Task: estimate the r²SCAN+rVV10 result for Cu₂Te₄W (I4̄2m, #121).
Answer: net spin moment 0.00 Bohr magnetons per atom

Task: estimate the DFT (r2SCAN) result for ordered Hf₀.₅Ti₀.₅N (R3̄m, #166).
Answer: elastic shear modulus 179 GPa and elastic modulus 441 GPa

Q: What does r²SCAN+rVV10 give for Rb3Ca2Cl7 (I4/mmm) (element: Cl)?
A: The electric field gradient Vzz at the Cl site is 2.80 10²¹ V/m², the field-gradient asymmetry (Vxx − Vyy)/Vzz at the Cl nucleus is 0.00, the ³⁵Cl NQCC is 5.54 MHz and the chlorine-35 nuclear quadrupole resonance (NQR) frequency is 2.77 MHz.

Q: What does r²SCAN+U give for Mn3(AsO4)2 (P4332)?
A: The elastic shear modulus is 47 GPa and the elastic modulus is 124 GPa.

Q: What does DFT (r2SCAN) give for AsBaO₃ (P2₁/c, #14)?
A: The calculated electronic band gap is 4.50 eV.

Q: What does DFT (r2SCAN) give for the (111) surface plane of IrZr (Cmcm, #63)?
A: The work function Φ is 3.86 eV.

Task: estimate the DFT (r2SCAN) result for the (0001) surface of Th6Zn3Ga2Al2Si7 (P3m1).
Answer: γ_surf 0.56 J/m²

Task: estimate the hybrid DFT (HSE06) result for Ca3Sc2Ge3O12 (Ia-3d).
Answer: calculated lowest direct bandgap 5.54 eV